crystal; space group; case; functional; remark; total magnetic moment per atom [μ_B/atom]
ScNiC2; -; (100) film, ca. 8 Å thick, outermost nickel exchanged for iron; HISS; -; 0.25
HfFeRhAl; -; (110) film, about 9 Å thick; r²SCAN; -; 0.24
RhPd3; I4/mmm; -; LDA; -; 0.15
Co2Pt; No. 139; (110) facet, 9.3 Å thin film; BEEF-vdW; -; 1.31
KV2Br2Cl4; C2; -; HSE; -; 0.56
FeCo5Ni2; No. 139; (100) facet, 3.5 Å thin film; r²SCAN; -; 1.82
Sc4CoCu3; P4/mmm; (110) surface, 8.9 Å film; HISS; -; 0.03
U2Ni2In; No. 127; (100) facet, 3.7 Å thin film; LDA; -; 0.62
BaRuCoO5; No. 15; -; WC; doubtful; 0.22
TiMnIrGe; No. 216; (110) facet, 10.5 Å thin film; HSE; -; 0.40
Co3Cu; -; (11-20) film, ~7 Å thick ({110} of the parent cubic lattice); HSE; -; 1.50
Co2PtNi4; No. 44; -; AM05; -; 0.90